Formula  Space group  System  Method  Remark  Result
AlN (wurtzite), Mg content 12.5% and Ti content 12.5% of cation sites  -  zero pressure, one Al36Mg6Ti6N48 SQS, single-domain state  HSE06  not checked against measurements  elastic stiffness C11 349 GPa; elastic stiffness C12 142 GPa; elastic stiffness C13 119 GPa; elastic stiffness C33 274 GPa; elastic stiffness C44 109 GPa
a 6-atom Ir cluster on bare NiAl(110)  -  lowest flat-lying form  r2SCAN+rVV10  the program warned about an electronic state  d_min(Ir-Ir) in the cluster 2.51 Å; d_min to surface Al 2.37 Å; net Bader charge of the cluster -5.10 e; net spin magnetization of the cluster by Hirshfeld partitioning 2.3 μ_B; E_adh, frozen free-cluster reference (positive = bound) 17.73 eV
gas-phase reaction MoF4 + NH3 → MoF3(NH2) + HF  -  -  PBE0-D3(BJ)  not checked against measurements  298 K reaction enthalpy 33.3 kJ mol⁻¹; entropy of reaction, ΔS_rxn (T = 298 K, P = 1 bar) 13 J/(mol K)
titanium disilicide  Fddd  C54-type structure, setting with b < a < c, sheared along [0-11] on the (011) plane, remaining stresses relaxed to zero  r2SCAN  -  Cauchy shear stress at 21% shear strain 20.4 GPa; Cauchy shear stress at 24.5% shear strain 21.0 GPa; Cauchy shear stress at 26.2% shear strain 20.6 GPa; Cauchy shear stress at 28% shear strain 19.3 GPa
coherently strained Re on Cu(100)  -  3 ML  r2SCAN+rVV10  -  work function, φ 5.18 eV; d_min between first-ML atoms and substrate Cu 2.70 Å; first-layer Bader charge per atom -0.01 e; magnitude of the topmost atomic layer's Hirshfeld magnetic moment per atom (spin only) 0.00 μ_B; surface-layer d-band centre with respect to the Fermi level -1.29 eV
a-InGaZnO4  -  Zn atom (bonded to 4 O; 3.33 Å from the defect) at an O vacancy holding one H (charge -1; as H on metal; the missing O was bonded to 1 Ga and 2 Zn; nearest metals Ga at 1.7 Å, Zn at 1.9 Å, Zn at 2.1 Å, Ga at 3.2 Å and Ga at 3.6 Å)  HSE06 on r2SCAN geometries  such values missed their lab check; a learned potential made the glass; it may ionize in a larger cell; metals trap two of the electrons, and in HSE06 such forms are almost never as stable as charge +1  ⁶⁷Zn quadrupolar coupling constant C_Q 31.4 MHz
clean ruthenium (0001) surface  -  reaction [C5H14NSi]* + Ru(EtCp)(NC4H4) → EtCp* + [C5H14NSi]Ru(NC4H4)* (Ru(EtCp)(NC4H4) = (ethylcyclopentadienyl)(pyrrolyl)ruthenium) at a full inhibitor layer of (dimethylamino)trimethylsilane (bound by SiMe3(NMe2) → SiC5H14N* + ½ H2; 1.9 per nm²), supercell area 1.57 nm², p_gas = 10 Pa  transition-state theory on optB88-vdW//r2SCAN+rVV10  not checked against measurements; from a constrained structure, not a true saddle; the final products' energy is unknown; with estimated vibrations  lg(r_net / s⁻¹) per site, competing pathways excluded, T = 150 °C -47.6; lg(r_net / s⁻¹) per site, competing pathways excluded, T = 250 °C -38.6; lg(r_net / s⁻¹) per site, competing pathways excluded, T = 350 °C -32.4
surface reaction CH2CHCHC_ads → CHCHCHC_ads + H_ads on single-crystal Ir(211)  -  -  r2SCAN+rVV10//rev-vdW-DF2  the same calculation in rev-vdW-DF2 missed its lab check  transition-state energy relative to the adsorbed reactant 0.39 eV
surface reaction CH3CHCHC(CH3)O_ads → CH3CCHC(CH3)O_ads + H_ads on single-crystal Mo(110)  -  -  rev-vdW-DF2  not checked against measurements  ΔE_r (each adsorbed species calculated separately) -0.76 eV
amorphous SiO2 slab bearing 4.1 OH per square nanometer of surface  -  band of the symmetric C-H stretch of CH3 bonded to Si (2 modes per cell) at the reacting site after the step O-H* + SiMe3(NMe2) → O-SiMe2(NMe2)* + CH4, supercell cross-section 1.5 nm²  rev-vdW-DF2  one small patch, and a learned potential made the glass; the product may have lower forms  bond length averaged over the stretching bonds 1.102 Å
amorphous Al2O3 surface bearing 7.2 OH groups per nm²  -  reaction [C6H6N]* + WCl5 → Cl* + [C6H6N]WCl4 at a full inhibitor layer of aniline (bound by aniline + OH* → C6H6N* + H2O; 4.5 per nm²), supercell area 1.11 nm², p_gas = 10 Pa  transition-state theory on rev-vdW-DF2//r2SCAN+rVV10  not checked against measurements; one patch of a glass that a learned potential made; the slab has a lower form; the top may be a constrained point on the way into the layer; with estimated vibrations  lg(r_net / s⁻¹) per site, competing pathways excluded, T = 250 °C -23.4; lg(r_net / s⁻¹) per site, competing pathways excluded, T = 400 °C -18.5; lg(r_net / s⁻¹) per site, competing pathways excluded, T = 550 °C -15.3
adsorbate-free W(110)  -  C atom (in C5MoO5; bonded to O and Mo, and to 3 W of the surface; C-O 1.39 Å, C-Mo 2.22 Å, C-surface W 2.12 to 2.23 Å) of the adsorbed product of the step Mo(CO)6 → Mo(CO)5* + CO*, adsorption density 0.88 nm⁻²  RPBE ΔSCF on r2SCAN+rVV10 geometries  not checked against measurements; the product may have lower forms  C 1s core-level shift (work function of the adsorbate-free surface added) with respect to C bound to O and Mo in gaseous molybdenum hexacarbonyl -4.10 eV
dissociation of adsorbed O2 into 2 adsorbed O atoms on N/Ti-terminated TiN(100)  -  -  RPBE//rev-vdW-DF2  no saddle was found on the path  top of the proposed energy profile, referenced to the adsorbed reactant 0.01 eV; E_max(proposed path) − E(gas-phase reactant) -2.39 eV
an isolated pair of neutral P and Tc atoms  -  lowest electronic state found, spin-unrestricted  scalar-relativistic r2SCAN  -  ⟨S²⟩ at 1.1 Å 0.00; ⟨S²⟩ at 1.2 Å 0.00; ⟨S²⟩ at 1.3 Å 2.01; ⟨S²⟩ at 1.4 Å 2.01; ⟨S²⟩ at 1.5 Å 2.01; ⟨S²⟩ at 1.6 Å 2.01
extra hydrogen atom in an interstitial position near the boundary between HfO2/SiO2 and the (001) face of Si0.75Ge0.25 strained to match silicon  -  0.4 Å inside Si0.75Ge0.25 from interface 4, where its bottom (001) surface meets SiO2, bonds to 2 Si in charge state +1 and to 1 Si in charge state -1  HSE06  one site in one model; shallow levels aren't counted; its depth differs with its charge  q (E_VBM ≤ E_F ≤ E_CBM, Si0.75Ge0.25) -1 e
amorphous SiO2 with one OH group to six Si (modelled as Si36O75H6)  -  reaction Si-O + HF → Si-F + H-O of one molecule with one Si-O bond, at one 1.61 Å bond picked as typical, with the attacked Si bonded to 4 O, and the leaving O to 2 Si at an angle of 156° to the bond  rev-vdW-DF2 on r2SCAN+rVV10 geometries  not checked against measurements; the glass is a bond-switching model  E(pre-reaction complex) − E(empty glass) − E(free molecule) -0.10 eV
polar orthorhombic (Pca21) ZrO2 with Y on 6.25% of the cation sites, Ge on 3.12% of the cation sites and compensating vacancies on 1.56% of the O sites  -  stress-free, one quasi-random Zr29Y2GeO63 cell, uniform polarization reversal through the tetragonal structure  LDA  not checked against measurements  energy barrier to polarisation reversal, ΔE_b 28.4 meV per formula unit; energy of the switched state relative to the initial state, with the dopant sites unchanged 25.3 meV per formula unit; P_sp (half the switching charge along c) 45.7 μC/cm2
amorphous HfO2 surface bearing 6.7 OH groups per nm²  -  reaction Ru(tmm)(CO)3 → Ru(tmm)(CO)2* + CO (Ru(tmm)(CO)3 = tricarbonyl(trimethylenemethane)ruthenium) at a full inhibitor layer of ethanol (bound by EtOH + OH* → C2H5O* + H2O; 5.9 per nm²), less one molecule per cell,, supercell area 1.19 nm², p_gas = 10 Pa  transition-state theory on r2SCAN+rVV10  not checked against measurements; one patch of a glass that a learned potential made; with estimated vibrations  activation energy for reaction out of the adsorbed state from the Arrhenius equation at 250 °C 2.32 eV; log10 of the frequency factor for reaction of the adsorbed molecule in s⁻¹ at 250 °C 13.2; log10 of the rate constant from the adsorbed state in s⁻¹ at 250 °C -9.2; log10 of the reverse rate constant in s⁻¹ at 250 °C 10.6; Arrhenius desorption energy E_des of the gaseous product, T = 250 °C 0.44 eV; lg(A/s⁻¹), desorption of the gaseous product, T = 250 °C 13.9
gas-phase negative ion formation via e⁻ + MnH(CO)4 → Mn(CO)4 + H⁻  -  -  B2GP-PLYP-D3(BJ)//ωB97X-D3(BJ)  not checked against measurements; a ground state's spin is unsure; spin-contaminated  thermodynamic threshold (T = 0 K) 2.51 eV
diamond cubic elemental silicon  -  boron substitutional, at the chemical-potential limit giving the lowest formation energy, Δμ(B) = -0.06 eV, Δμ(Si) = 0 eV (elemental references)  r2SCAN with HSE06 band edges + a hydrogenic model with r2SCAN's band mass  not checked against measurements  E_form at the VBM (q = 0) 1.29 eV
amorphous In-Zn oxide (In:Zn = 1:5)  -  Zn atom (bonded to 4 O; 3.21 Å from the defect) at an O vacancy (charge +2; the missing O was bonded to 4 Zn; nearest metals Zn at 1.7 Å, Zn at 2.1 Å, Zn at 2.9 Å, Zn at 2.9 Å and Zn at 3.0 Å)  LAK on r2SCAN geometries  such values missed their lab check; a learned potential made the glass  ⁶⁷Zn quadrupolar coupling constant C_Q 21.0 MHz
gaseous nPr  -  name: propyl radical  binary-encounter-Bethe (BEB) theory on Hartree-Fock orbitals with an ωB97M-V threshold  not checked against measurements  total electron-impact ionization cross section Q_ion(10 eV) 0.187 Å²; total electron-impact ionization cross section Q_ion(12 eV) 0.391 Å²; total electron-impact ionization cross section Q_ion(15 eV) 0.964 Å²; total electron-impact ionization cross section Q_ion(20 eV) 2.72 Å²; total electron-impact ionization cross section Q_ion(30 eV) 5.46 Å²; total electron-impact ionization cross section Q_ion(50 eV) 7.78 Å²
SiH3F/PtSi(011), Si-terminated, axes b < a < c  -  -  rev-vdW-DF2  -  ΔZPVE on adsorption 0.02 eV; Bader net charge Q_ads -0.04 e; Δφ on adsorption at 1.58 nm² per adsorbate 0.25 eV; upper end of the adsorbate's harmonic vibrational spectrum 2170 1/cm
the gas-phase reaction Cu(acac)2 + NH3 → Cu(NH2)(acac) + Hacac  -  acac: acetylacetonato  r2SCAN-D4//PBE0-D3(BJ)  not checked against measurements  298 K reaction enthalpy 100.7 kJ mol⁻¹